We ran rev-vdW-DF2 on r2SCAN+rVV10 geometries on one HCl molecule in TiSi2O6 in non-crystalline form (at one cell's bottleneck, in a ring of 2 Ti, 4 Si and 6 O atoms, centred 1.8 Å from the nearest atom of the undisturbed glass, closest contact H to O 2.14 Å) (remark: not checked against measurements; a learned potential made the glass; for the intact gas, which may also react with the glass; counted from a lower form of the glass) and found that its activation energy for diffusion, from the most stable site to the top of the easiest path through the glass is 1.79 eV.
When a complex of F on the O site and Sc on the Hf site in hafnium(IV) oxide (Pca2_1, #29) (charge +1, spin 1/2, on the O site with 3 Hf at a mean 2.10 Å, about C1 symmetry, nucleus: O with 3 Hf at 2.06 to 2.14 Å, 2.67 Å from the atom with the most spin) is calculated with HSE (remark: a lower, rearranged state exists; the electron may be partly the host's own), the p-orbital spin population in the atom's PAW sphere is 0.035 electrons.
When Pb on the Zn site in zinc monoxide (lowest-energy structure taken separately for each charge) is calculated with r²SCAN (remark: not checked against measurements), the algebraically smallest eigenvalue of Pij, the elastic dipole tensor, in the +1 charge state with EF at the valence-band edge (positive if the crystal expands) is 12.9 eV, the median eigenvalue of Pij for q = +1 and EF = Ev (positive = lattice expansion) is 13.9 eV and the most positive principal value of the elastic dipole tensor for charge state +1, Fermi level pinned at the VBM (positive for an expansive defect) is 13.9 eV.
We ran r²SCAN on a complex of Al on the Sc site and F on the O site in bixbyite scandium sesquioxide (charge 0, C1 symmetry, atom: the defect's F, with 1 Al, 3 Sc and 2 O as neighbours) and found that its largest principal self-force constant with all other atoms frozen is 10.6 eV/Å², its on-site IFC (intermediate axis, other atoms fixed) is 5.98 eV/Å² and its on-site force constant along the softest direction (all other atoms fixed) is 4.21 eV/Å².
We ran rev-vdW-DF2 on subsurface C_i beneath Si/Ti-terminated TiSi(210) (axes b < c < a, 1.0 C atoms/nm², most stable site 2.15 to 4.3 Å deep) and found that its max. host atom displacement is 0.27 angstrom and its elastic strain energy stored in the host lattice is 0.55 eV.
We ran r2SCAN molecular dynamics on the recoil ejection of C from the surface of bare 4H-SiC(11-20) (T = 0 K, cell area A = 1.07 nm², outward recoil ⊥ surface, C bound to 4 substrate Si atoms, height −1.56 Å relative to the topmost atom) (remark: not checked against measurements) and found that its estimated outward kinetic energy Ek retained by the carbon atom after ejection by a recoil of 17.77 eV is 0.58 eV, its estimated outward kinetic energy Ek retained by the carbon atom after ejection by a recoil of 18.3 eV is 1.19 eV and its estimated outward kinetic energy Ek retained by the carbon atom after ejection by a recoil of 21.05 eV is 4.60 eV.
When the aqueous cleavage of the Zr-N bond of Zr(OH)3-NHZr(OH)3 (a cluster model of the oxidised surface of a nitride of Zr) by H3PO4 (3 further explicit waters, etchant at 1 mol/L, a path on which the metal first binds the new group) is calculated with ωB97M-V/C-PCM//B3LYP-D4 (remark: this method missed its lab check; the metal has fewer neighbors than in many solids, so may react far more easily than its film; the metal may hold too few waters; ωB97M-V's barriers on metals are below measured ones; forms with a further bridge, which can be much lower, were left out), the maximum Gibbs energy rise from the reactants or any on- or off-path minimum to a later transition state at 25 °C is 74.3 kJ/mol and the log10 of the pseudo-first-order Eyring rate constant per bond in s⁻¹ at 25 °C and 1 mol/L etchant is -0.2.
When a complex of Be on the Al site and Zn on the Al site in aluminium nitride (charge state +1, total spin 3/2, point group approx. Cs) is calculated with PBEsol on HSE06 geometries (remark: a lower, rearranged state exists; a state with opposed spins is lower; the ground state is unsure; not a gapped ground state in this method), the summed spin population Σρ(Al) is 0.08 electrons, the summed spin population Σρ(Be) is 0.02 electrons, the summed spin population Σρ(N) is 2.78 electrons and the summed spin population Σρ(Zn) is 0.12 electrons.